{"formula": "Zn at the Σ5 (001) twist GB in bcc Mo", "case": "1 solute atom per 0.99 nm²", "xc": "r²SCAN", "remark": "not checked against measurements", "solute energy at the most stable free-surface site on either side of the fracture, relative to substitutional solution in bulk Mo (negative = segregates) [eV]": -1.69}